Computed values

Compound	Space group	System	Method	Remark	Result	observed
tetragonal Sr₂TiNbO₆	P4/mmm	-	DFT (PBEsol)	-	D(E) averaged from about 0.4 eV below to about 0.4 eV above E_F 0.214 states/eV per atom	-
trigonal Hf₃CN₂	P-3m1	substitutional Zr impurity at the Hf site (Zr_Hf) (next to 6 N), biaxially strained by +0.8% in the (0001) plane ({111} in cubic notation), 8.33% replaced by zirconium	DFT (LDA)	-	D(E) averaged from about 0.4 eV below to about 0.4 eV above E_F 0.281 states/eV per atom	-
trigonal Bi₂Se	P-3m1	neutral Bi vacancy (V_Bi) (site 2 of 4), periodic cell with 36 atoms	DFT (r2SCAN)	doubtful	D(E) averaged from about 0.4 eV below to about 0.4 eV above E_F 0.336 states/eV per atom	-
orthorhombic tungsten silicide	Fmmm	-	DFT (PBE)	-	D(E) averaged from about 0.4 eV below to about 0.4 eV above E_F 0.136 states/eV per atom; Drude plasma energy ħω_p averaged over directions 2.706 eV; direction-averaged ρλ 48.69 10⁻¹⁶ Ω m²	WSi2 (I4/mmm): plasma energy = 1.8 eV (along c, optical)
rhombohedral zinc germanium diarsenide	R3m	neutral As on the Ge site (As_Ge), periodic cell with 28 atoms	DFT (PBE)	-	D(E) averaged from about 0.4 eV below to about 0.4 eV above E_F 0.193 states/eV per atom	-
rhombohedral ordered In₀.₅Ga₀.₅Sb	R3m	substitutional Pb impurity at the Ga site (Pb_Ga) (site 1 of 2), Pb doping level: 25%	MS2	-	D(E) averaged from about 0.4 eV below to about 0.4 eV above E_F 0.197 states/eV per atom	-
orthorhombic TiW₂HfSi₄	Pmm2	substitutional Ge impurity at the Si site (Ge_Si) (next to 2 Hf, 6 Si, 1 Ti and 3 W), Ge doping level: 6.25%	DFT (LDA)	doubtful: the cells may differ in a second way, such as a distortion that only some of them made, so their differences needn't come from the stated change	D(E) averaged from about 0.4 eV below to about 0.4 eV above E_F 0.498 states/eV per atom	-
face-centered cubic aluminium	-	Si substitutional (Si_Al), 1 out of 27	PBE+D4	doubtful: the k-mesh, or the interpolation on it, may be too coarse	D(E) averaged from about 0.4 eV below to about 0.4 eV above E_F 0.440 states/eV per atom	-
trigonal TaWAl₁₀	P312	-	MS2	doubtful	D(E) averaged from about 0.4 eV below to about 0.4 eV above E_F 0.271 states/eV per atom	-
monoclinic CdSnTe₂	P2/m	neutral Cd on the Te site (Cd_Te) (site 2 of 4), periodic cell with 24 atoms	DFT (PBE)	-	D(E) averaged from about 0.4 eV below to about 0.4 eV above E_F 0.285 states/eV per atom	-
cubic wolfram	Im-3m	neutral W interstitial (Wᵢ), periodic cell with 32 atoms	rSCAN	-	D(E) averaged from about 0.4 eV below to about 0.4 eV above E_F 0.510 states/eV per atom	-
monoclinic ZrMoSe₂Te₂	Pm	neutral Mo vacancy (V_Mo), periodic cell with 24 atoms	r²SCAN+rVV10	-	D(E) averaged from about 0.4 eV below to about 0.4 eV above E_F 0.579 states/eV per atom	-
tetragonal TaVSe₈	P422	-	TPSS	-	D(E) averaged from about 0.4 eV below to about 0.4 eV above E_F 0.262 states/eV per atom; spin polarisation near the Fermi level 3.78 %; largest single-site spin moment (m_max) 0.676 Bohr magnetons	-
NbTiS4	P-6m2	neutral S vacancy (next to 3 Ti), 24-atom cell	DFT (LDA)	doubtful: the cells may differ in a second way, such as a distortion that only some of them made, so their differences needn't come from the stated change	D(E) averaged from about 0.4 eV below to about 0.4 eV above E_F 0.492 states/eV per atom	-
trigonal Ge₄SnC₃	P3m1	neutral C vacancy (V_C) (site 3 of 3), periodic cell with 32 atoms	GFN1-xTB (tight binding)	-	D(E) averaged from about 0.4 eV below to about 0.4 eV above E_F 0.214 states/eV per atom	-
Zr2CSn MAX phase	P63/mmc	-	rSCAN	-	D(E) averaged from about 0.4 eV below to about 0.4 eV above E_F 0.368 states/eV per atom	-